DFT results

Task: estimate the HSE06 hybrid DFT result for Mg2AgInS4 [Cm].
Answer: minimum interatomic distance 2.407 angstrom